Calculated properties

r2SCAN+rVV10 gives C14H8AgN5 in C2/c a hole mass (along a) of 2.8 m_e and a hole mass (normal to the ab plane) of 17 m_e.